Aluminum-vacancy-assisted migration of aluminum-site zirconium in fcc Al (path: the lowest for long-range travel) was studied in RPBE (remark: the same calculation in PBEsol missed its lab check), where its lowest eigenvalue of the saddle-point elastic dipole tensor relative to the orientation-averaged ground state (positive for lattice expansion) equals -4.4 eV, its middle principal value of the elastic dipole difference between the transition state and the orientational average of the ground state, positive for expansion equals -2.6 eV and its highest principal value of the activation elastic dipole tensor (saddle point minus orientation-averaged ground state, positive for expansion) equals 5.8 eV.
As migration by the interstitial mechanism in 3C-SiC in F-43m (path: the lowest for long-range travel, charge +1) was studied in r2SCAN (remark: a change of spin could lower the barrier; a rival form or path lies close; not checked against measurements), where its lowest eigenvalue of the saddle-point elastic dipole tensor relative to the orientation-averaged ground state (positive for lattice expansion) equals -21.2 eV, its middle principal value of the elastic dipole difference between the transition state and the orientational average of the ground state, positive for expansion equals -16.6 eV and its highest principal value of the activation elastic dipole tensor (saddle point minus orientation-averaged ground state, positive for expansion) equals 11.3 eV.
Interstitial hydrogen (H(i)) diffusion in fluorite-type CoSi2 (path: the lowest for long-range travel) was studied in r2SCAN (remark: not checked against measurements), where its lowest eigenvalue of the saddle-point elastic dipole tensor relative to the orientation-averaged ground state (positive for lattice expansion) equals -5.0 eV, its middle principal value of the elastic dipole difference between the transition state and the orientational average of the ground state, positive for expansion equals 1.6 eV and its highest principal value of the activation elastic dipole tensor (saddle point minus orientation-averaged ground state, positive for expansion) equals 7.8 eV.
Hf migration by the interstitial mechanism in hexagonal La2O3 in P-3m1 (path: the lowest for long-range travel within one plane, charge +4) was studied in r2SCAN (remark: not checked against measurements), where its lowest eigenvalue of the saddle-point elastic dipole tensor relative to the orientation-averaged ground state (positive for lattice expansion) equals -0.8 eV, its middle principal value of the elastic dipole difference between the transition state and the orientational average of the ground state, positive for expansion equals 6.6 eV and its highest principal value of the activation elastic dipole tensor (saddle point minus orientation-averaged ground state, positive for expansion) equals 8.1 eV.
Interstitial ruthenium (Ru(i)) diffusion in wurtzite GaN in P63mc, hexagonal (path: the lowest for long-range travel within one plane, charge +2) was studied in HSE06 (remark: a change of spin could lower the barrier; not checked against measurements), where its lowest eigenvalue of the saddle-point elastic dipole tensor relative to the orientation-averaged ground state (positive for lattice expansion) equals 3.1 eV, its middle principal value of the elastic dipole difference between the transition state and the orientational average of the ground state, positive for expansion equals 9.6 eV and its highest principal value of the activation elastic dipole tensor (saddle point minus orientation-averaged ground state, positive for expansion) equals 18.9 eV.
Within PBEsol, Zn migration by the vacancy mechanism in rock-salt TiN in Fm-3m (path: the lowest for long-range travel, on Ti's site, paired with a vacancy of Ti) (remark: a rival form or path lies close; not checked against measurements) is found to have a lowest eigenvalue of the saddle-point elastic dipole tensor relative to the orientation-averaged ground state (positive for lattice expansion) of 4.6 eV, a middle principal value of the elastic dipole difference between the transition state and the orientational average of the ground state, positive for expansion of 8.8 eV and a highest principal value of the activation elastic dipole tensor (saddle point minus orientation-averaged ground state, positive for expansion) of 23.2 eV.
Within r2SCAN, interstitial arsenic (As(i)) diffusion in C in Fd-3m, cubic (path: the lowest for long-range travel, charge +1) (remark: a change of spin could lower the barrier; this method missed its lab check) is found to have a lowest eigenvalue of the saddle-point elastic dipole tensor relative to the orientation-averaged ground state (positive for lattice expansion) of -19.3 eV, a middle principal value of the elastic dipole difference between the transition state and the orientational average of the ground state, positive for expansion of 2.8 eV and a highest principal value of the activation elastic dipole tensor (saddle point minus orientation-averaged ground state, positive for expansion) of 22.8 eV.
Interstitial palladium (Pd(i)) diffusion in HfO4Zr in Pc, monoclinic (an ordered alloy, path: the lowest for long-range travel along one line, charge 0) was studied in r2SCAN (remark: a rival form or path lies close; not checked against measurements), where its lowest eigenvalue of the saddle-point elastic dipole tensor relative to the orientation-averaged ground state (positive for lattice expansion) equals -9.3 eV, its middle principal value of the elastic dipole difference between the transition state and the orientational average of the ground state, positive for expansion equals 7.2 eV and its highest principal value of the activation elastic dipole tensor (saddle point minus orientation-averaged ground state, positive for expansion) equals 18.4 eV.
Within HSE06, P migration by the interstitial mechanism in HfO2 in Pca21 (path: the lowest for long-range travel along one line, charge -1) (remark: a rival form or path lies close; not checked against measurements) is found to have a lowest eigenvalue of the saddle-point elastic dipole tensor relative to the orientation-averaged ground state (positive for lattice expansion) of -19.7 eV, a middle principal value of the elastic dipole difference between the transition state and the orientational average of the ground state, positive for expansion of -2.7 eV and a highest principal value of the activation elastic dipole tensor (saddle point minus orientation-averaged ground state, positive for expansion) of 13.7 eV.
Interstitial gallium (Ga(i)) diffusion in B1 MgO (path: the lowest for long-range travel, charge +1) was studied in r2SCAN (remark: a rival form or path lies close; not checked against measurements), where its lowest eigenvalue of the saddle-point elastic dipole tensor relative to the orientation-averaged ground state (positive for lattice expansion) equals -7.6 eV, its middle principal value of the elastic dipole difference between the transition state and the orientational average of the ground state, positive for expansion equals 2.9 eV and its highest principal value of the activation elastic dipole tensor (saddle point minus orientation-averaged ground state, positive for expansion) equals 13.7 eV.
Within r2SCAN, interstitial boron (B(i)) diffusion in MnP-type NiSi (path: the lowest for long-range travel along one line) (remark: a rival form or path lies close; not checked against measurements) is found to have a lowest eigenvalue of the saddle-point elastic dipole tensor relative to the orientation-averaged ground state (positive for lattice expansion) of -4.5 eV, a middle principal value of the elastic dipole difference between the transition state and the orientational average of the ground state, positive for expansion of 5.0 eV and a highest principal value of the activation elastic dipole tensor (saddle point minus orientation-averaged ground state, positive for expansion) of 13.3 eV.
Interstitial copper (Cu(i)) diffusion in zircon-type HfO4Si (path: the lowest for long-range travel along one line, charge +2) was studied in r2SCAN (remark: the supercell may bias an open shell's anisotropy; not checked against measurements), where its lowest eigenvalue of the saddle-point elastic dipole tensor relative to the orientation-averaged ground state (positive for lattice expansion) equals -0.8 eV, its middle principal value of the elastic dipole difference between the transition state and the orientational average of the ground state, positive for expansion equals 1.6 eV and its highest principal value of the activation elastic dipole tensor (saddle point minus orientation-averaged ground state, positive for expansion) equals 1.8 eV.
Within HSE06, interstitial copper (Cu(i)) diffusion in rhombohedral AlLaO3 (path: the lowest for long-range travel, charge +1) (remark: rough, as the host's stress is far from linear; a rival form or path lies close; an unconfirmed saddle; not checked against measurements) is found to have a lowest eigenvalue of the saddle-point elastic dipole tensor relative to the orientation-averaged ground state (positive for lattice expansion) of -0.3 eV, a middle principal value of the elastic dipole difference between the transition state and the orientational average of the ground state, positive for expansion of 4.7 eV and a highest principal value of the activation elastic dipole tensor (saddle point minus orientation-averaged ground state, positive for expansion) of 11.0 eV.
Within r2SCAN, Ni migration by the interstitial mechanism in α-Al2O3 in R-3c (path: the lowest for long-range travel, charge 0) (remark: not checked against measurements) is found to have a lowest eigenvalue of the saddle-point elastic dipole tensor relative to the orientation-averaged ground state (positive for lattice expansion) of -2.5 eV, a middle principal value of the elastic dipole difference between the transition state and the orientational average of the ground state, positive for expansion of 8.3 eV and a highest principal value of the activation elastic dipole tensor (saddle point minus orientation-averaged ground state, positive for expansion) of 17.6 eV.
Au migration by the interstitial mechanism in wurtzite AlN in P63mc (path: the lowest for long-range travel within one plane, charge +1) was studied in r2SCAN (remark: not checked against measurements), where its lowest eigenvalue of the saddle-point elastic dipole tensor relative to the orientation-averaged ground state (positive for lattice expansion) equals -0.3 eV, its middle principal value of the elastic dipole difference between the transition state and the orientational average of the ground state, positive for expansion equals 2.9 eV and its highest principal value of the activation elastic dipole tensor (saddle point minus orientation-averaged ground state, positive for expansion) equals 5.6 eV.
Rhodium-vacancy-assisted migration of rhodium-site zinc in face-centered cubic Rh (path: the lowest for long-range travel) was studied in RPBE (remark: a rival form or path lies close; the same calculation in PBEsol missed its lab check), where its lowest eigenvalue of the saddle-point elastic dipole tensor relative to the orientation-averaged ground state (positive for lattice expansion) equals -0.4 eV, its middle principal value of the elastic dipole difference between the transition state and the orientational average of the ground state, positive for expansion equals 0.4 eV and its highest principal value of the activation elastic dipole tensor (saddle point minus orientation-averaged ground state, positive for expansion) equals 10.0 eV.
Within r2SCAN, interstitial ruthenium (Ru(i)) diffusion in m-O2Zr (path: the lowest for long-range travel along one line, charge +4) (remark: a rival form or path lies close; the supercell may bias an open shell's anisotropy; not checked against measurements) is found to have a lowest eigenvalue of the saddle-point elastic dipole tensor relative to the orientation-averaged ground state (positive for lattice expansion) of 1.6 eV, a middle principal value of the elastic dipole difference between the transition state and the orientational average of the ground state, positive for expansion of 12.7 eV and a highest principal value of the activation elastic dipole tensor (saddle point minus orientation-averaged ground state, positive for expansion) of 16.8 eV.
Ruthenium vacancy migration in hexagonal close-packed Ru (path: a nearest-neighbour hop in the basal plane) was studied in PBEsol (remark: this method missed its lab check), where its lowest eigenvalue of the saddle-point elastic dipole tensor relative to the orientation-averaged ground state (positive for lattice expansion) equals 0.7 eV, its middle principal value of the elastic dipole difference between the transition state and the orientational average of the ground state, positive for expansion equals 6.9 eV and its highest principal value of the activation elastic dipole tensor (saddle point minus orientation-averaged ground state, positive for expansion) equals 10.4 eV.
Silicon-vacancy-assisted migration of silicon-site gallium in c-Si (path: the lowest for long-range travel, charge -1) was studied in HSE06 (remark: the same calculation in r2SCAN missed its lab check), where its lowest eigenvalue of the saddle-point elastic dipole tensor relative to the orientation-averaged ground state (positive for lattice expansion) equals -20.3 eV, its middle principal value of the elastic dipole difference between the transition state and the orientational average of the ground state, positive for expansion equals -3.8 eV and its highest principal value of the activation elastic dipole tensor (saddle point minus orientation-averaged ground state, positive for expansion) equals -1.5 eV.
Mn migration by the interstitial mechanism in CuAu-I ordered InGaAs2 in P-4m2 (an ordered alloy, path: the lowest for long-range travel within one plane, charge +2) was studied in r2SCAN (remark: not checked against measurements), where its lowest eigenvalue of the saddle-point elastic dipole tensor relative to the orientation-averaged ground state (positive for lattice expansion) equals 0.4 eV, its middle principal value of the elastic dipole difference between the transition state and the orientational average of the ground state, positive for expansion equals 0.8 eV and its highest principal value of the activation elastic dipole tensor (saddle point minus orientation-averaged ground state, positive for expansion) equals 2.6 eV.
Within r2SCAN, interstitial carbon (C(i)) diffusion in wurtzite OZn in P63mc, hexagonal (path: the lowest for long-range travel within one plane, charge +4) (remark: a rival form or path lies close; not checked against measurements) is found to have a lowest eigenvalue of the saddle-point elastic dipole tensor relative to the orientation-averaged ground state (positive for lattice expansion) of -5.5 eV, a middle principal value of the elastic dipole difference between the transition state and the orientational average of the ground state, positive for expansion of -2.6 eV and a highest principal value of the activation elastic dipole tensor (saddle point minus orientation-averaged ground state, positive for expansion) of 1.0 eV.
Oxygen-vacancy-assisted migration of oxygen-site sulfur in monoclinic Ga2O3 (path: the lowest for long-range travel along one line, charge +2) was studied in r2SCAN (remark: not checked against measurements), where its lowest eigenvalue of the saddle-point elastic dipole tensor relative to the orientation-averaged ground state (positive for lattice expansion) equals -17.8 eV, its middle principal value of the elastic dipole difference between the transition state and the orientational average of the ground state, positive for expansion equals 0.7 eV and its highest principal value of the activation elastic dipole tensor (saddle point minus orientation-averaged ground state, positive for expansion) equals 3.7 eV.
Cobalt-vacancy-assisted migration of cobalt-site copper in hcp Co in P63/mmc, hexagonal (path: the lowest for long-range travel) was studied in PBEsol (remark: a rival form or path lies close; the same calculation in RPBE missed its lab check), where its lowest eigenvalue of the saddle-point elastic dipole tensor relative to the orientation-averaged ground state (positive for lattice expansion) equals -1.3 eV, its middle principal value of the elastic dipole difference between the transition state and the orientational average of the ground state, positive for expansion equals -1.0 eV and its highest principal value of the activation elastic dipole tensor (saddle point minus orientation-averaged ground state, positive for expansion) equals 9.2 eV.
Within HSE06, interstitial zinc (Zn(i)) diffusion in zinc-blende GeSi in F-43m, cubic (an ordered alloy, path: the lowest for long-range travel, charge 0) (remark: not checked against measurements) is found to have a lowest eigenvalue of the saddle-point elastic dipole tensor relative to the orientation-averaged ground state (positive for lattice expansion) of -8.8 eV, a middle principal value of the elastic dipole difference between the transition state and the orientational average of the ground state, positive for expansion of 6.2 eV and a highest principal value of the activation elastic dipole tensor (saddle point minus orientation-averaged ground state, positive for expansion) of 6.2 eV.